Computed values

1. PdCuP₂O₇ (space group C2), Krᵢ[0], 33-atom simulation cell: DFT-PBEsol (remark: not the ground state) highest spin moment of any atom 0.621 μB
2. TaTi₂O₆ (space group P3̄1m): DFT-HSE06 highest spin moment of any atom 0.415 μB
3. Fr₂PdH₆ (space group Fm3̄m), Hᵢ[0], 36-atom simulation cell: MS0 (remark: doubtful: differences from other cells or methods may come from unequal k-meshes, smearings or other settings) highest spin moment of any atom 0.375 μB
4. Ca₆VS₇O (space group I4mm): DFT-r2SCAN highest spin moment of any atom 1.027 μB
5. MgAgCl3 (space group P21/m), neutral Ag vacancy, 40-atom cell: TASK highest spin moment of any atom 0.087 μB
6. SnPt₂O₆, V_Pt[0] in a sheet, 27-atom simulation cell: DFT-r2SCAN highest spin moment of any atom 0.539 μB
7. Sb3O4Cl (space group P2/c), neutral Cl vacancy, 32-atom cell: DFT-HSE06 (remark: doubtful: the result may have an error that comes from the set-up or the analysis) highest spin moment of any atom 0.051 μB
8. rhombohedral chromium(III) chloride (space group R3̄), Pt_Cr, 1 of 8 replaced: DFT-HSE06 (remark: doubtful) highest spin moment of any atom 2.772 μB
9. AgFeI₄ (space group I4̄): DFT-r2SCAN (remark: not the ground state) highest spin moment of any atom 3.702 μB
10. Rb2AuCl (space group R-3m), neutral Cl vacancy, 28-atom cell: HLE17 highest spin moment of any atom 0.009 μB
11. mcbirneyite (copper(II) orthovanadate): EV93 highest spin moment of any atom 0.622 μB
12. SrZrO3 (space group Pnma), Bi substituting for Sr, 1 in 8: DFT-PBEsol (remark: doubtful: the result may have an error that comes from the set-up or the analysis) highest spin moment of any atom 0.178 μB
13. η-Ti₄Ni₂O: HISS highest spin moment of any atom 0.619 μB
14. CaSc₄NiO₈ (space group R3m): vdW-DF-cx highest spin moment of any atom 1.536 μB
15. Cs2V5O13 (space group I4mm): PBEsol+U highest spin moment of any atom 0.901 μB
16. Cs₂CrF₆ (space group Fm3̄m): DFT-r2SCAN highest spin moment of any atom 1.783 μB
17. Tl₂InTiCl₆ (space group R3̄), Pt_Ti, 1 of 4 replaced: PBEsol+U highest spin moment of any atom 0.727 μB
18. Cs2MoF6 (space group P-3m1): DFT-r2SCAN highest spin moment of any atom 1.270 μB
19. (100) FeCoNi₃ surface (space group I4mm), film 6.1 angstroms in thickness: DFT-HSE06 highest spin moment of any atom 3.344 μB
20. CeSF (cerium fluorosulfide) (space group P4/nmm): HSE12s (remark: doubtful: the run may have ended in a false, metastable or unconverged electronic or spin state) highest spin moment of any atom 0.890 μB
21. Na₃MoCl₆ (sodium hexachloromolybdate(III)) (space group P3̄1c): r2SCAN+rVV10 highest spin moment of any atom 2.282 μB
22. Rb2MnHgCl6 (space group Fm-3m), (100) surface, 14.4 Å film: DFT-r2SCAN (remark: not the ground state) highest spin moment of any atom 4.493 μB
23. (101̄1) CaIr₂O₆ surface (space group P3̄1m), film 9.9 angstroms in thickness: MVS highest spin moment of any atom 1.055 μB
24. La₃MnInS₇ (space group P6₃): B1WC (remark: not the ground state) highest spin moment of any atom 4.393 μB
25. MnCd₁₅As₃₂ (space group I222): vdW-DF2 highest spin moment of any atom 4.126 μB
26. Rb₅SrK₂Zn₄Ge₄ (space group Cm), widely separated impurity pair: DFT-r2SCAN highest spin moment of any atom 0.000 μB, pair interaction energy E_int (negative values indicate attraction) -0.071 eV
27. romarchite (tin monoxide), Mo_Sn, 1 of 16 replaced: DFT (LDA) (remark: doubtful: differences from other cells or methods may come from unequal k-meshes, smearings or other settings) highest spin moment of any atom 2.481 μB
28. (112̄0) HNiOCl surface (space group P6₃mc), film 8.3 angstroms in thickness: DFT-HSE06 highest spin moment of any atom 1.727 μB
29. (001) TiTaO₄ surface (space group P2/c), film 10.0 angstroms in thickness: DFT-r2SCAN highest spin moment of any atom 0.789 μB
30. ZnFePO₅ (space group P1̄): TASK highest spin moment of any atom 4.232 μB
31. Ba₂NbIrO₆ (space group Fm3̄m), Bi_Ba, 1 of 8 replaced: TASK highest spin moment of any atom 0.168 μB
32. NiSeO₃ (nickel selenite) (space group Pnma), (100) facet, film 5.8 angstroms in thickness: DFT-r2SCAN (remark: not the ground state) highest spin moment of any atom 1.665 μB